Calculated properties

Al₃Ge₁₀P₃ in Pmm2 by r2SCAN+rVV10 -> mass per unit volume 4.28 g/cm^3, energy above the lowest-energy combination of other phases 51 meV per atom, cohesive energy of the solid 4.13 eV per atom
barium lanthanum bismuth telluride BaLaBiTe in P4/mmm by DFT (r2SCAN) -> mass per unit volume 6.36 g/cm^3, energy above the lowest-energy combination of other phases 91 meV per atom, cohesive energy of the solid 4.26 eV per atom
Ti₅ZnB₃N₂ in Cmcm by DFT (r2SCAN) -> mass per unit volume 5.29 g/cm^3, energy above the lowest-energy combination of other phases 45 meV per atom, cohesive energy of the solid 6.04 eV per atom, DOS at the Fermi level 0.30 per eV per atom
Ge₂SbTe₂ in R3m by r2SCAN+rVV10 -> mass per unit volume 6.15 g/cm^3, energy above the lowest-energy combination of other phases 49 meV per atom, cohesive energy of the solid 3.20 eV per atom
lead indium telluride PbIn₄Te₃ in I4/mcm by r2SCAN+rVV10 -> mass per unit volume 7.13 g/cm^3, energy above the lowest-energy combination of other phases 71 meV per atom, cohesive energy of the solid 2.92 eV per atom, DOS at the Fermi level 0.059 per eV per atom
dititanium carbide in R-3m by DFT (r2SCAN) -> mass per unit volume 4.52 g/cm^3, energy above the lowest-energy combination of other phases 20 meV per atom, cohesive energy of the solid 6.39 eV per atom, DOS at the Fermi level 0.67 per eV per atom
thallium mercury oxide TlHg₂O₃ in Pmmn by DFT-PBEsol -> mass per unit volume 10.68 g/cm^3, energy above the lowest-energy combination of other phases 97 meV per atom, DOS at the Fermi level 0.12 per eV per atom
lead tin arsenide PbSn₂As₂ in R-3m by optB86b-vdW -> mass per unit volume 7.38 g/cm^3, energy above the lowest-energy combination of other phases -10 meV per atom, DOS at the Fermi level 0.29 per eV per atom
Ca2Y2TeSe3 in R-3m by DFT (r2SCAN) -> mass per unit volume 4.92 g/cm^3, energy above the lowest-energy combination of other phases 27 meV per atom, cohesive energy of the solid 4.83 eV per atom, DOS at the Fermi level 0.26 per eV per atom
lead tin oxide PbSn₂O₅ in Pbam by DFT (r2SCAN) -> mass per unit volume 7.66 g/cm^3, energy above the lowest-energy combination of other phases 63 meV per atom, cohesive energy of the solid 4.60 eV per atom
CdAlSiAs₃ in P3₁ by DFT (r2SCAN) -> mass per unit volume 4.59 g/cm^3, energy above the lowest-energy combination of other phases 30 meV per atom, cohesive energy of the solid 3.30 eV per atom
magnesium tin nitride Mg₂SnN in Pbcm by DFT (r2SCAN) -> mass per unit volume 4.43 g/cm^3, energy above the lowest-energy combination of other phases 57 meV per atom, cohesive energy of the solid 3.44 eV per atom, DOS at the Fermi level 0.20 per eV per atom
Tl₂AlHf(AsO₄)₃ in P2₁3 by DFT (r2SCAN) -> mass per unit volume 6.37 g/cm^3, energy above the lowest-energy combination of other phases -8 meV per atom, cohesive energy of the solid 4.94 eV per atom
silver magnesium indium selenide AgMg₂InSe₄ in Cm by r2SCAN+rVV10 -> mass per unit volume 4.56 g/cm^3, energy above the lowest-energy combination of other phases 36 meV per atom, cohesive energy of the solid 3.48 eV per atom
Tl₃TeO₆ in R3 by DFT (r2SCAN) -> mass per unit volume 8.52 g/cm^3, energy above the lowest-energy combination of other phases 111 meV per atom, cohesive energy of the solid 3.40 eV per atom
NaBC in P63/mmc by r2SCAN+rVV10 -> mass per unit volume 2.70 g/cm^3, energy above the lowest-energy combination of other phases 12 meV per atom, cohesive energy of the solid 5.17 eV per atom
sodium tetrachlorobismuthate in P2₁2₁2 by r2SCAN+rVV10 -> mass per unit volume 3.73 g/cm^3, energy above the lowest-energy combination of other phases -1 meV per atom, cohesive energy of the solid 3.01 eV per atom
lanthanum copper zinc phosphide LaCuZnP₂ in P2/m by DFT (r2SCAN) -> mass per unit volume 5.68 g/cm^3, cohesive energy of the solid 4.13 eV per atom
GaZr6N4 in Cmcm by DFT (r2SCAN) -> mass per unit volume 7.10 g/cm^3, energy above the lowest-energy combination of other phases 46 meV per atom, cohesive energy of the solid 6.66 eV per atom, DOS at the Fermi level 0.43 per eV per atom
GeSbTe₃ in R3m by vdW-DF-cx -> mass per unit volume 6.59 g/cm^3, energy above the lowest-energy combination of other phases 23 meV per atom, DOS at the Fermi level 0.57 per eV per atom
Na3LuAt6 in C2/m by DFT (r2SCAN) -> mass per unit volume 5.98 g/cm^3, energy above the lowest-energy combination of other phases 11 meV per atom
SiPo2 in P21/c by DFT (r2SCAN) -> mass per unit volume 6.74 g/cm^3, energy above the lowest-energy combination of other phases 114 meV per atom, cohesive energy of the solid 2.91 eV per atom
potassium barium telluride K₅Ba₂Te₃ in R3m by r2SCAN+rVV10 -> mass per unit volume 2.50 g/cm^3, energy above the lowest-energy combination of other phases 98 meV per atom, cohesive energy of the solid 2.77 eV per atom, DOS at the Fermi level 0.30 per eV per atom
Ge4Te3S in R-3m by r2SCAN+rVV10 -> mass per unit volume 5.45 g/cm^3, energy above the lowest-energy combination of other phases 23 meV per atom, cohesive energy of the solid 3.46 eV per atom